Computed values

EuScSb (I4/mmm) | r2SCAN+rVV10 | site moments (Eu): 6.97 μB | site moments (Sc): 0.47 μB | site moments (Sb): -0.09 μB
K₂NpCl₇ (C2/c) | r2SCAN+U | site moments (Np): 2.22 μB